Calculated properties

Within optB88-vdW, Zn2SiO4 (Cmmm) is found to have a mh* (harmonic average over directions) of 2.086 mₑ.

Within r²SCAN, Ag2CdGeSeS3 (Cm) (remark: doubtful) is found to have a mh* (harmonic average over directions) of 0.368 mₑ.